Computed values

We ran r2SCAN+rVV10 on the band of the bend of CH bonded to two C and Hf (mixed with the C-C stretch of CH bonded to two C and Hf; the 3rd highest in wavenumber of 6 such; 4 modes per cell) at the reacting site before the step O-Hf(C5H5)2Cl* + H2O → O-Hf(C5H5)2(OH)* + HCl (earlier: HfCp2Cl2 binds at O-H and loses Cl as HCl) on α-cristobalite SiO2(101) with a single-silanol density of 4.9 nm⁻² (slab model with a cell area of 1.6 nm²) (remark: such values missed their lab check in r2SCAN+rVV10) and found that its position of the band's lowest-lying mode in the harmonic approximation is 1080 cm^-1 and its harmonic wavenumber of the highest mode in the band is 1092 cm^-1.

We ran r2SCAN+rVV10 on the band of the bend of NH bonded to three Ru (mixed with the in-plane vibration of H bonded to three Ru; 2 modes per cell) at the reacting site after the step NH2* → NH* + H* (earlier: NH2 is adsorbed alone) on adsorbate-free Ru(0001) (slab model with a cell area of 1.0 nm²) (remark: such values missed their lab check in r2SCAN+rVV10; the product may have lower forms) and found that its position of the band's lowest-lying mode in the harmonic approximation is 727 cm^-1 and its harmonic wavenumber of the highest mode in the band is 733 cm^-1.